| crystal | case | method | remark | log10 of the site-normalized net reaction rate in s⁻¹ at 150 °C, with competing channels neglected | log10 of the site-normalized net reaction rate in s⁻¹ at 250 °C, with competing channels neglected | log10 of the site-normalized net reaction rate in s⁻¹ at 350 °C, with competing channels neglected | log10 of the site-normalized net reaction rate in s⁻¹ at 450 °C, with competing channels neglected |
|---|---|---|---|---|---|---|---|
| hydroxyl-covered (-111) face of monoclinic-phase HfO2 with 2.3 singly coordinated and 2.3 bridging OH species per nm² | reaction O-H* + RuCp2 → O-Ru(C5H5)* + CpH (RuCp2 = bis(cyclopentadienyl)ruthenium), lateral cell area 1.31 nm², under 10 Pa of gas | transition-state theory on HSE06-D3(BJ)//r²SCAN+rVV10 | r2SCAN+rVV10 missed its lab check on sticking probabilities; an upper limit; the reference surface relaxed to a lower form | -14.4 | -11.7 | -9.9 | -8.5 |